With HSE06, we obtain for MoHgO₄ [P2/c] a density of 7.583 g/cm³, a mean distance to the nearest neighbour of 1.871 Å, a lattice constant a of 5.208 Å, a lattice constant b of 5.989 Å, a lattice constant c of 5.063 Å and a β of the conventional cell of 90.87 °.
With PBEsol, we obtain for Co₇Mn [Fm3̄m] ((110) plane strained biaxially by -1%) a density of 9.372 g/cm³, a mean distance to the nearest neighbour of 2.434 Å, a shortest distance from Mn to its first shell of neighbours of 2.434 Å, a longest distance from Mn to its first shell of neighbours of 2.472 Å and a strain normal to the (110) plane of 0.534 %.
Calculations on PuSe [Pm3̄m] with PBEsol yield a density of 12.47 g/cm³, a mean distance to the nearest neighbour of 3.034 Å, a lattice constant a of 3.504 Å and a mean distance from the Se site to its 8 nearest neighbours of 3.034 Å.
Calculations on AlCo₇ [Fm3̄m] with r2SCAN yield a density of 8.216 g/cm³, a mean distance to the nearest neighbour of 2.504 Å, a lattice constant a of 7.083 Å and a mean distance from the Co site to its 12 nearest neighbours of 2.504 Å.
Calculations on Au3PSSe3 [Cm] with PBEsol yield a density of 8.212 g/cm³, a mean distance to the nearest neighbour of 2.296 Å, a lattice constant a of 8.805 Å, a lattice constant b of 7.908 Å, a lattice constant c of 6.745 Å and a β of the conventional cell of 129.9 °.
With PBEsol, we obtain for Ag₃TeS₃F [R3m] a density of 5.154 g/cm³, a mean distance to the nearest neighbour of 2.374 Å, a lattice constant a of 7.525 Å, a lattice constant c of 11.16 Å and a mean distance from the Ag site to its 4 nearest neighbours of 2.435 Å.
Calculations on Au3Ag6Sn2Bi [P3m1] with r2SCAN yield a density of 11.74 g/cm³, a mean distance to the nearest neighbour of 2.845 Å, a lattice constant a of 4.800 Å, a lattice constant c of 11.94 Å and a mean distance from the Au site to its first shell of neighbours of 3.096 Å.
With r2SCAN+rVV10, we obtain for GaBi4Se7 [P-3m1] a density of 7.309 g/cm³, a mean distance to the nearest neighbour of 2.848 Å, a lattice constant a of 4.110 Å, a lattice constant c of 22.65 Å and a mean distance from the Ga site to its 6 nearest neighbours of 2.785 Å.
Calculations on GaBP₂ [Aem2] with r2SCAN+rVV10 yield a density of 3.001 g/cm³, a mean distance to the nearest neighbour of 1.954 Å, a lattice constant a of 7.148 Å, a lattice constant b of 7.297 Å, a lattice constant c of 6.047 Å and a mean distance from the P site to its first shell of neighbours of 1.869 Å.
Calculations on FeMn₃Ti₄ [I4/mmm] (I4/mmm ordered phase, 42% dissimilar pairs) with r2SCAN yield a density of 6.617 g/cm³, a mean distance to the nearest neighbour of 2.557 Å, a lattice constant a of 4.184 Å and a lattice constant c of 23.64 Å.
With r2SCAN, we obtain for L12 Pt₃Co (uniaxial [110] strain of +1.5%) a density of 18.32 g/cm³, a mean distance to the nearest neighbour of 2.733 Å, a shortest distance from Co to its first shell of neighbours of 2.733 Å, a longest distance from Co to its first shell of neighbours of 2.779 Å and a mean transverse strain of -0.224 %.
Calculations on Ag5Li3 [P4/mmm] (at 12 GPa) with r2SCAN yield a density of 8.025 g/cm³, a mean distance to the nearest neighbour of 2.647 Å, a shortest distance from Li to its first shell of neighbours of 2.539 Å, a longest distance from Li to its first shell of neighbours of 2.873 Å and a change in volume of -17.56 %.
With r2SCAN, we obtain for Ca₂GeSe₄ [Cmmm] a density of 3.992 g/cm³, a mean distance to the nearest neighbour of 2.707 Å, a lattice constant a of 8.540 Å, a lattice constant b of 11.69 Å, a lattice constant c of 3.906 Å and a mean distance from the Ge site to its 6 nearest neighbours of 2.634 Å.
Calculations on Cd₃Au₄Hf₂ [P3̄m1] with r2SCAN yield a density of 14.31 g/cm³, a mean distance to the nearest neighbour of 2.860 Å, a lattice constant a of 4.707 Å, a lattice constant c of 8.961 Å and a mean distance from the Hf site to its 14 nearest neighbours of 3.105 Å.
Calculations on PdIrSrO₆ [P312] with r2SCAN yield a density of 6.332 g/cm³, a lattice constant a of 5.214 Å and a lattice constant c of 5.370 Å.
With HSE06+D3, we obtain for C₄H₈N₂O₂Se [P1̄] a density of 1.925 g/cm³, a mean distance to the nearest neighbour of 1.168 Å, a lattice constant a of 5.916 Å, a lattice constant b of 7.122 Å, a lattice constant c of 8.667 Å and a mean distance from the Se site to its 2 nearest neighbours of 1.910 Å.
With PBEsol, we obtain for CoCuNdP₂ [I4̄m2] a density of 7.588 g/cm³, a mean distance to the nearest neighbour of 2.421 Å, a lattice constant a of 3.851 Å, a lattice constant c of 9.701 Å and a mean distance from the Nd site to its 16 nearest neighbours of 3.036 Å.
Calculations on ZrIn₂C [P6₃/mmc] with r2SCAN yield a density of 7.345 g/cm³, a mean distance to the nearest neighbour of 2.575 Å, a lattice constant a of 3.303 Å, a lattice constant c of 15.93 Å and a mean distance from the Zr site to its 12 nearest neighbours of 3.260 Å.
With r2SCAN, we obtain for Zr2Au2C [R-3m] a density of 11.18 g/cm³, a mean distance to the nearest neighbour of 2.533 Å, a lattice constant a of 3.354 Å, a lattice constant c of 26.91 Å and a mean distance from the Zr site to its 3 nearest neighbours of 2.308 Å.
Calculations on AlTiN₂ [R3̄m] with r2SCAN yield a density of 4.782 g/cm³, a mean distance to the nearest neighbour of 2.050 Å, a lattice constant a of 2.907 Å, a lattice constant c of 14.64 Å and a mean distance from the Al site to its 6 nearest neighbours of 2.023 Å.
With r2SCAN, we obtain for Pt₈Nb₃Hf [Immm] a density of 16.96 g/cm³, a mean distance to the nearest neighbour of 2.739 Å, a lattice constant a of 4.821 Å, a lattice constant b of 8.485 Å, a lattice constant c of 9.659 Å and a mean distance from the Hf site to its 10 nearest neighbours of 2.817 Å.
Calculations on Sn2Pb3Se3Te2 [R-3m] with r2SCAN yield a density of 7.325 g/cm³, a mean distance to the nearest neighbour of 3.112 Å, a lattice constant a of 4.425 Å, a lattice constant c of 54.19 Å and a mean distance from the Pb site to its 6 nearest neighbours of 3.187 Å.
With r2SCAN, we obtain for GaIr₃Mg₂ [R3̄m] a density of 11.95 g/cm³, a mean distance to the nearest neighbour of 2.627 Å, a lattice constant a of 5.338 Å, a lattice constant c of 11.74 Å and a mean distance from the Ir site to its 6 nearest neighbours of 2.610 Å.
With rev-vdW-DF2, we obtain for Zr₃MnO₈ [R3̄m] a density of 5.837 g/cm³, a mean distance to the nearest neighbour of 1.979 Å, a lattice constant a of 6.991 Å, a lattice constant c of 9.207 Å and a mean distance from the Zr site to its 6 nearest neighbours of 2.189 Å.